DFT results

Q: What does HISS+SOC give for the (010) surface of Cs2Li3Br5 (space group C2/m) (4.3 Å film)?
A: The computed Eg is 6.01 eV.

Q: What does mBEEF give for a (100) film of SrAg2GaS4 (about 10 Å thick (on the ordered crystal's own axes), with Te for the outermost S)?
A: The computed Eg is 0.00 eV.

Q: What does DFT-HSE06 give for CsLi2BiBr6 (space group R-3)?
A: The computed Eg is 4.22 eV.

Q: What does r2SCAN+D3(BJ) give for tetragonal BiOBr (space group P4/nmm)?
A: The computed Eg is 2.55 eV.
Experiment gives it an optical gap of 2.64 eV (tetragonal matlockite).

Q: What does DFT (LDA) give for the (110) facet of TaWSi4 (space group P4/mmm) (9.1 Å thick layer)?
A: The computed Eg is 0.00 eV.

Task: estimate the B3PW91 result for SrPbCa2Zn2S6 (space group Amm2).
Answer: computed Eg 3.53 eV

Q: What does DFT-PBEsol give for Y2BiO2 (space group Fmmm) (remark: doubtful: it relaxed to a cell whose proportions differ from the given one's by over 8%)?
A: The computed Eg is 0.00 eV.
When Y2BiO2 (I4/mmm) is measured, the band gap is 0 eV (a metal, no gap).

Task: estimate the HISS result for Ti4Cu5Ag (space group Cmmm).
Answer: computed Eg 0.00 eV